In2BP3 in I-4m2, -3% strain applied along the [001] axis
functional: AM05
computed smallest direct gap: 0.334 eV